Relaxed structures from a DFT study of SiH2Br2 adsorbed on Sc/Si-terminated ScSi(010) (axes c < a < b)

They can include metastable forms and reference structures, such as a clean host or a free molecule. Learned potentials proposed many of the starting structures, and made any amorphous part.

A slab (Br2H2Sc32Si33), relaxed in rev-vdW-DF2 with the first 32 atoms held:
69
Lattice="10.8048 0 0 -0.896 10.7675 0 0 0 25" pbc="T T F"
Sc 0.619 0.673 6
Sc 6.022 0.673 6
Sc 3.096 3.365 6
Sc 8.499 3.365 6
Sc 0.171 6.057 6
Sc 5.574 6.057 6
Sc 2.648 8.749 6
Sc 8.051 8.749 6
Si 3.321 0.673 6.562
Si 8.723 0.673 6.562
Si 0.395 3.365 6.562
Si 5.798 3.365 6.562
Si 2.873 6.057 6.562
Si 8.275 6.057 6.562
Si -0.053 8.749 6.562
Si 5.35 8.749 6.562
Si 4.559 2.019 8.182
Si 9.961 2.019 8.182
Si 1.634 4.711 8.182
Si 7.036 4.711 8.182
Si 4.111 7.403 8.182
Si 9.514 7.403 8.182
Si 1.186 10.095 8.182
Si 6.588 10.095 8.182
Sc 1.858 2.019 8.744
Sc 7.26 2.019 8.744
Sc 4.335 4.711 8.744
Sc 9.738 4.711 8.744
Sc 1.41 7.403 8.744
Sc 6.812 7.403 8.744
Sc 3.887 10.095 8.744
Sc 9.289 10.095 8.744
Sc 4.555 2.022 10.945
Sc 9.972 2.018 10.938
Sc 1.637 4.712 10.942
Sc 7.033 4.713 10.941
Sc 4.117 7.403 10.947
Sc 9.504 7.404 10.939
Sc 1.183 10.106 10.935
Sc 6.593 10.085 10.932
Si 1.864 2.02 11.519
Si 7.265 2.018 11.474
Si 4.335 4.712 11.518
Si 9.737 4.71 11.502
Si 1.403 7.403 11.477
Si 6.807 7.402 11.519
Si 3.889 10.097 11.486
Si 9.29 10.094 11.518
Si 6.065 0.652 13.043
Si 2.616 8.773 13.038
Si 3.072 3.397 13.127
Si 5.597 6.025 13.13
Si 0.638 0.684 13.177
Si 8.487 3.353 13.156
Si 0.181 6.071 13.156
Si 8.028 8.741 13.18
Sc 8.717 0.669 13.594
Sc 0.386 3.381 13.593
Sc 8.282 6.043 13.591
Sc -0.048 8.757 13.596
Sc 5.769 3.283 13.699
Sc 2.899 6.134 13.71
Sc 3.399 0.682 13.777
Sc 5.254 8.747 13.77
H 2.442 10.328 15.651
Si 3.968 10.017 15.903
Br 4.888 2.028 16.001
Br 3.662 7.258 16.063
H 3.883 10.056 17.41

A slab (Br2H2Sc32Si33), relaxed in rev-vdW-DF2 with the first 32 atoms held:
69
Lattice="10.8048 0 0 -0.896 10.7675 0 0 0 25" pbc="T T F"
Sc 0.619 0.673 6
Sc 6.022 0.673 6
Sc 3.096 3.365 6
Sc 8.499 3.365 6
Sc 0.171 6.057 6
Sc 5.574 6.057 6
Sc 2.648 8.749 6
Sc 8.051 8.749 6
Si 3.321 0.673 6.562
Si 8.723 0.673 6.562
Si 0.395 3.365 6.562
Si 5.798 3.365 6.562
Si 2.873 6.057 6.562
Si 8.275 6.057 6.562
Si -0.053 8.749 6.562
Si 5.35 8.749 6.562
Si 4.559 2.019 8.182
Si 9.961 2.019 8.182
Si 1.634 4.711 8.182
Si 7.036 4.711 8.182
Si 4.111 7.403 8.182
Si 9.514 7.403 8.182
Si 1.186 10.095 8.182
Si 6.588 10.095 8.182
Sc 1.858 2.019 8.744
Sc 7.26 2.019 8.744
Sc 4.335 4.711 8.744
Sc 9.738 4.711 8.744
Sc 1.41 7.403 8.744
Sc 6.812 7.403 8.744
Sc 3.887 10.095 8.744
Sc 9.289 10.095 8.744
Sc 4.581 2.022 10.941
Sc 9.965 2.026 10.923
Sc 1.635 4.734 10.941
Sc 7.055 4.698 10.94
Sc 4.098 7.42 10.94
Sc 9.506 7.376 10.945
Sc 1.193 10.099 10.923
Sc 6.562 10.084 10.945
Si 7.275 2.008 11.53
Si 1.89 2.054 11.468
Si 4.344 4.721 11.476
Si 9.755 4.7 11.524
Si 1.398 7.417 11.529
Si 6.807 7.396 11.485
Si 3.875 10.111 11.524
Si 9.266 10.069 11.46
Si 0.624 0.681 12.939
Si 3.127 3.397 13.109
Si 5.576 6.058 13.148
Si 8.012 8.705 13.149
Si 6.003 0.677 13.197
Si 8.521 3.361 13.162
Si 0.178 6.04 13.197
Si 2.644 8.769 13.161
Sc 5.805 3.381 13.589
Sc 2.889 6.065 13.588
Sc 8.27 6.05 13.594
Sc 5.345 8.742 13.594
Sc 8.79 0.644 13.652
Sc 3.237 0.712 13.699
Sc 0.443 3.287 13.699
Sc -0.084 8.816 13.652
H 9.659 1.175 15.389
H 0.397 9.749 15.372
Si 9.849 10.701 15.405
Br 1.587 1.751 16.038
Br 9.237 10.003 17.525

A slab (Br2H2Sc32Si33), relaxed in rev-vdW-DF2 with the first 32 atoms held:
69
Lattice="10.8048 0 0 -0.896 10.7675 0 0 0 25" pbc="T T F"
Sc 0.619 0.673 6
Sc 6.022 0.673 6
Sc 3.096 3.365 6
Sc 8.499 3.365 6
Sc 0.171 6.057 6
Sc 5.574 6.057 6
Sc 2.648 8.749 6
Sc 8.051 8.749 6
Si 3.321 0.673 6.562
Si 8.723 0.673 6.562
Si 0.395 3.365 6.562
Si 5.798 3.365 6.562
Si 2.873 6.057 6.562
Si 8.275 6.057 6.562
Si -0.053 8.749 6.562
Si 5.35 8.749 6.562
Si 4.559 2.019 8.182
Si 9.961 2.019 8.182
Si 1.634 4.711 8.182
Si 7.036 4.711 8.182
Si 4.111 7.403 8.182
Si 9.514 7.403 8.182
Si 1.186 10.095 8.182
Si 6.588 10.095 8.182
Sc 1.858 2.019 8.744
Sc 7.26 2.019 8.744
Sc 4.335 4.711 8.744
Sc 9.738 4.711 8.744
Sc 1.41 7.403 8.744
Sc 6.812 7.403 8.744
Sc 3.887 10.095 8.744
Sc 9.289 10.095 8.744
Sc 4.565 2.037 10.93
Sc 9.993 2.007 10.941
Sc 1.639 4.688 10.944
Sc 4.102 7.396 10.923
Sc 1.17 10.091 10.933
Sc 6.591 10.097 10.923
Sc 7.031 4.732 10.961
Sc 9.487 7.396 10.955
Si 1.888 2.002 11.539
Si 7.286 2.043 11.458
Si 4.339 4.707 11.526
Si 9.741 4.709 11.489
Si 1.39 7.388 11.476
Si 6.791 7.422 11.527
Si 3.872 10.091 11.48
Si 9.281 10.085 11.531
Si 6.029 0.714 12.965
Si 8.546 3.338 13.076
Si 5.524 6.114 13.114
Si 2.613 8.725 13.089
Si 0.649 0.655 13.19
Si 3.142 3.347 13.199
Si 0.147 6.043 13.158
Si 8.019 8.742 13.183
Sc 0.41 3.352 13.596
Sc 2.85 6.061 13.584
Sc -0.062 8.726 13.593
Sc 3.418 0.621 13.705
Sc 8.674 0.691 13.66
Sc 8.21 5.993 13.735
Sc 5.284 8.856 13.709
Sc 5.926 3.403 13.813
H 5.757 2.256 15.542
Si 6.903 1.193 15.723
Br 7.227 4.932 15.963
Br 4.141 10.217 16.019
H 6.961 1.365 17.234
